r2SCAN meta-GGA run on Ag4 Ga7 Zn1 (P-3m1, No. 164) finished: interband contribution to ε2 at 3 eV = 11, interband contribution to ε2 at 5 eV = 2.9
r2SCAN meta-GGA run on Al1 Ni1 Si1 (R-3m, No. 166) finished: nearest-neighbour Ni–Al distance = 2.37 Å, nearest-neighbour Ni–Si distance = 2.38 Å
r2SCAN meta-GGA run on Ca1 O10 Si4 Sn1 (P4/ncc, No. 130) finished: energy separation ΔE to the next valence band = 0.00 eV
r2SCAN meta-GGA run on La2 Pd17 (R-3m, No. 166) finished: unscreened free-carrier plasma energy ħω_p = 2.70 eV, lowest plasmon energy = 8.42 eV, −ε′/ε″ (633 nm) = 0.28, percentage of solar radiation absorbed by an opaque slab = 37 %, daylight transmittance of a 10 nm film = 24 %, spectral width of the indefinite-permittivity range = 0.00 eV
HSE06 hybrid DFT run on Ba2 Fe1 O5 Y1 (Cmc2_1, No. 36) finished: computed min. direct gap = 4.28 eV
r2SCAN meta-GGA run on Li2CuBrCl2 (Cmc21) finished: average volume per atom = 21.3 Å³ per atom
r2SCAN meta-GGA run on As1 Te1 Ti1 (Immm, No. 71) finished: reflectance dip wavelength = 560 nm, dip reflectance = 48 %
r2SCAN meta-GGA run on C3 Nb2 S3 V4 (C2/c, No. 15) finished: S 3p orbital occupancy per atom = 4.6, occupied S 3p band center relative to the Fermi level = -5.41 eV
r2SCAN meta-GGA run on Au2 Na2 S1 Se1 (Amm2, No. 38) finished: principal component of the electric field gradient at the selenium site = -23.9 ×10²¹ V/m², quadrupole asymmetry parameter for selenium = 0.53, principal component of the electric field gradient at the sulfur site = -10.7 ×10²¹ V/m², quadrupole asymmetry parameter for sulfur = 0.53, modulus of the sulfur nuclear quadrupole coupling e²Qq/h = 17.9 MHz, highest-frequency S NQR line = 9.39 MHz
r2SCAN+rVV10 run on As1 Ir1 La3 (Cmcm, No. 63) finished: ħω_p = 2.40 eV, rms electron group velocity at EF = 3.01 ×10⁵ m/s, product of electrical resistivity ρ and carrier mean free path λ = 28.0 ×10⁻¹⁶ Ω m², lowest free-carrier plasma energy = 2.03 eV, largest principal value of ωp = 2.82 eV, product of resistivity and electron mean free path along the most favourable axis = 21.5 ×10⁻¹⁶ Ω m²
r2SCAN meta-GGA run on Mo3 Si4 Ti2 (Pnma, No. 62) finished: ρλ product along the least favorable axis = 32.6 ×10⁻¹⁶ Ω m²
r2SCAN meta-GGA run on Au1 Pd2 Sc1 (Pmmn, No. 59) finished: average Bader volume of Sc = 10.1 Å³, average Bader volume of Pd = 17.9 Å³, average Bader volume of Au = 20.2 Å³